Simulation summary

BaSr2Lu2O6 (space group I4/mmm), same cell size and shape as BaSr2Sc2O6 by SCAN+rVV10 => CBM effective mass 1.02 m_0
KTlO (space group C2/m), +1.6% uniaxial strain along [100], other dimensions held by GLLB-SC => CBM effective mass 0.50 m_0
InAl5P6 (space group C222), (001) in-plane biaxial strain of -2.25%, no out-of-plane cell relaxation by DFT (PBEsol) => CBM effective mass 0.33 m_0
lead(II) carbonate (space group Pmmn), same cell size and shape as BaCO3 by DFT (PBEsol) (remark: doubtful) => CBM effective mass 1.02 m_0